PET-OMat-S (machine-learned potential) run on Nb3WCo2Si4 [C2] finished: incompressibility = 207 GPa